* clean NiAl(110), intact adsorbed AlMe3, coverage 1.08 per nm²: r²SCAN on r²SCAN+rVV10 geometries work function after adsorption 4.69 eV